DFT results

Within r²SCAN with half a core hole, an O atom (neighbours In at 2.08 Å (which has 4 O), In at 2.09 Å (5 O), In at 2.13 Å (3 O); 2.43 Å from the defect) at an O vacancy (charge 0; the missing O was bonded to 2 In and 1 Ga; nearest metals In at 1.5 Å, Ga at 1.7 Å, Zn at 2.5 Å, In at 2.7 Å and Ga at 3.0 Å) in low-density a-InGaZnO4 model with ρ = 4.75 g·cm⁻³ (remark: such values missed their lab check; a learned potential made the glass; includes a lasting rearrangement of the glass) is found to have a chemical shift of the O K absorption edge onset vs. the same atom with the defect absent of -0.13 eV and a change in oxygen K-edge X-ray absorption centroid energy from that of the same atom without the defect of -0.29 eV.